We ran r2SCAN on r2SCAN+rVV10 geometries on a surface O atom (bonded to 2 Al, and to W of the adsorbate; 0.6 Å above the adsorbate-free surface's top heavy atom) beside intact adsorbed WF6 on bare α-Al2O3(0001) (coverage 0.73 per nm²) (remark: partly dissociated, with a bond stretched by over 18%; at best metastable, as a reacted form is lower; a bond of the surface opens; less sure, as electrons probably drifted into a level that the hole pulls down) and found that its Bader charge of O with the core hole (hole charge included) is -0.80 e. We ran LAK + Boltzmann transport with a constant mean free path on tetragonal Cu₈BaAs₄ in I4/m (r2SCAN-relaxed structure) (remark: not checked against measurements) and found that its [ρ(B) − ρ(0)]/ρ(0) (orbital, B ⊥ J, mean of three axes, Bλ = 100 T nm) is 2.5 %, its [ρ(B) − ρ(0)]/ρ(0) (orbital, B ⊥ J, mean of three axes, Bλ = 1000 T nm) is 56 %, its orbital Δρ∥/ρ0 averaged over three axes at Bℓ = 100 T·nm is 1.4 % and its orbital Δρ∥/ρ0 averaged over three axes at Bℓ = 1000 T·nm is 24 %. When a free pair of neutral arsenic and zirconium atoms (most stable electronic state found, E = 0 for the dissociated atoms) is calculated with scalar-relativistic r2SCAN (remark: not checked against measurements), the interatomic potential at 0.7 Å is 630.7 eV, the interatomic potential at 0.8 Å is 382.8 eV and the interatomic potential at 0.9 Å is 244.1 eV. When the 24 Ga atoms in a-InGaO (In:Ga = 2:1) (pristine, quenched model 2) is calculated with r2SCAN (remark: not checked against measurements; a learned potential made the glass), the average initial-state Ga 1s binding energy shift of the 10 atoms coordinated by 4 O, relative to the average over all Ga atoms is -0.02 eV, the average initial-state Ga 1s binding energy shift of the 10 atoms coordinated by 5 O, relative to the average over all Ga atoms is 0.06 eV and the average initial-state Ga 1s binding energy shift of the 4 atoms coordinated by 6 O, relative to the average over all Ga atoms is -0.11 eV. We ran LDA on r2SCAN+rVV10 geometries on the TaN/o-Hf₀.₅Zr₀.₅O₂/TaN stack in short circuit ((001)-oriented Pca2_1 film, Ta-terminated (111) electrodes) (abrupt monodomain MFM stack, ordered alloy of 6 cation layers, rs-TaN strained to the ferroelectric's lattice, P with respect to cubic fluorite) (remark: the same calculation in r2SCAN+rVV10 missed its lab check; the film is so thin that its interfaces distort its middle; an electrode reconstructed; includes any change in the interface's bonding) and found that its change in electron Schottky barrier height on polarization reversal (P away from minus toward the electrode) is -0.53 eV. We ran HSE06 on r2SCAN geometries on an O atom (bonded to 2 In and 2 Ga; 3.64 Å from the defect) at interstitial H (charge -1; as H on metal; nearest metals Zn at 1.6 Å, In at 1.8 Å, In at 3.0 Å, Ga at 3.2 Å and In at 3.2 Å) in amorphous In-Ga-Zn-O (In:Ga:Zn = 4:1:1) (remark: such values missed their lab check; a learned potential made the glass; usually not the lowest form at this charge) and found that its ¹⁷O C_Q is -2.46 MHz. When the reaction MoOCl4(g) + 4 Zn(C2H5)2(g) → Mo(s) + 4 Zn(C2H5)Cl(g) + 7/2 C2H4(g) + CO(g) + 3 H2(g) is calculated with ωB97M(2) with measured sublimation enthalpies (remark: the same calculation in ωB97M-V missed its lab check), the reaction enthalpy at 298 K is -0.22 eV. We ran ωB97M-V/SMD//B3LYP-D4 with no outer waters on [WO₂(C₂O₄)(OH)(H₂O)]⁻(aq) (distorted octahedral, singlet, ligand bound by 2 carboxyl O; ligand, in any protonation state: oxalate) and found that its lowest Wiberg bond index (WBI) among the W–carboxyl O bonds is 0.35, its max WBI(W–O_carboxyl) is 0.48, its lowest W–oxo Wiberg bond index is 1.65, its highest WBI among the W–oxo bonds is 1.69, its WBI(W–OH) is 0.82 and its W–OH2 Wiberg bond index is 0.18. When the gas-phase dissociation Si(vinyl)Cl → SiCl + C2H3 is calculated with ωB97M-V//ωB97X-D3(BJ) (remark: not checked against measurements), the BDE(0 K) is 3.66 eV. We ran harmonic transition-state theory on rev-vdW-DF2 on the reaction WOBr2* → WOBr* + Br* on W(110) (remark: this method missed its lab check on barriers; an earlier saddle may be higher) and found that its base-10 logarithm of the forward reaction rate constant in s⁻¹ at 200 °C is 12.9, its base-10 logarithm of the forward reaction rate constant in s⁻¹ at 300 °C is 12.8, its base-10 logarithm of the forward reaction rate constant in s⁻¹ at 400 °C is 12.7 and its log10 of the reverse reaction rate per site in s⁻¹ at unit coverages and 300 °C is 4.1. We ran r2SCAN on polar orthorhombic (Pca21) Hf0.5Zr0.5O2 with Y on 6.25% of the cation sites, Ce on 3.12% of the cation sites and compensating vacancies on 1.56% of the O sites (stress-free, one quasi-random Zr15Hf14Y2CeO63 cell, uniform polarization reversal with the polar and spacer layers swapping roles) (remark: not checked against measurements) and found that its ferroelectric switching energy barrier is 43.8 meV per formula unit, its total energy change on polarization reversal with the dopant configuration frozen is 19.3 meV per formula unit and its half of the polarisation reversal 2P_s along the c-axis is 44.3 μC cm⁻². When In₂O₃ (space group Ia-3) with 6.25% of the In atoms replaced by Mo (1.9×10²¹ cm⁻³) (periodically repeated neutral dopants, site with 6 O neighbors and point symmetry -3, r2SCAN lattice constants of the pristine host, no SOC) is calculated with LAK on r2SCAN geometries (remark: not checked against measurements; another form is close in energy, and other methods may prefer it; dopant states pin the Fermi level, so the carrier count is an estimate), the height of the Fermi level above the conduction band bottom is 0.351 eV. We ran PBE0-D3(BJ)//ωB97X-D3(BJ) on the product complex of the gas-phase reaction SiCl3(CH2CH2CH3) + Si(OSiH3)3 → SiCl2(CH2CH2CH3) + SiCl(OSiH3)3 (doublet; second reactant: a molecular model of an E′ centre, which is a threefold Si with an unpaired electron; surface modeled: silica) (remark: not checked against measurements) and found that its H(298 K) − ΣH(free reactants, 298 K) is -58.1 kJ/mol. We ran B2GP-PLYP-D3(BJ)//ωB97X-D3(BJ) on electron-impact polar dissociation of Ag(NH₃) gas to Ag⁻ + NH₃⁺ (remark: not checked against measurements) and found that its reaction threshold energy from thermochemistry at 0 K is 9.14 eV. We ran CCSD(T)//ωB97X-D3(BJ) on the gas-phase dissociative ionization e⁻ + AsF2 → AsF + F⁺ + 2 e⁻ (remark: not checked against measurements) and found that its reaction threshold energy from thermochemistry at 0 K is 21.87 eV. We ran TASK on r2SCAN+rVV10 geometries on a short-circuited Al(111)/wurtzite Al₀.₆₇Sc₀.₃₃N(0001)/Al(111) capacitor (8 cation planes thick, ordered alloy with zigzag chains of the rarer cation, fcc Al strained to fit the film, abrupt single-domain model, with 1/3 F added for each outermost cation at its top interface, polarized toward the top interface) (remark: not checked against measurements; an electrode reconstructed) and found that its out-of-plane electric field in the film (negative when opposite to the polarization) is -0.3 MV/cm.